When the reaction 1/4 [CuCl]4(g) + 1/2 H2(g) → Cu(s) + HCl(g) is calculated with optB88-vdW//rev-vdW-DF2 (remark: this method missed its lab check, putting depositions too far uphill), the reaction energy from total electronic energies is -0.07 eV, the free energy of reaction, ΔG_r, at 200 °C and a partial pressure of 1 bar for each gas is -0.18 eV, the free energy of reaction, ΔG_r, at 300 °C and a partial pressure of 1 bar for each gas is -0.20 eV and the free energy of reaction, ΔG_r, at 400 °C and a partial pressure of 1 bar for each gas is -0.22 eV.
When the aqueous reaction H2O + GeCl3(OGeH3) → GeH3(OH) + GeCl3(OH) (undissociated molecules at 1 mol/L in pure water, no explicit solvent) is calculated with ωB97M-V/C-PCM//B3LYP-D4 (remark: checked against only a few measurements), the free-energy change ΔG from reactants to products at 25 °C is 4.3 kJ mol⁻¹.